Task: estimate the PET-OMAD-S+D3(BJ) (machine-learned potential) result for rhombohedral Bi3InTe6 [#160] (remark: without LO-TO splitting).
Answer: highest phonon wavenumber at q = 0 (without LO–TO splitting) 150 1/cm